DFT results

At the r²SCAN (unrelaxed) level, a-Ti0.50Si0.50/Si (contact sample 22, dopant: B_Si, plane 3, site 1, NN: 4 Si) shows a bulk-to-site segregation energy of -0.329 eV and an electron SBH shift of 0.673 eV.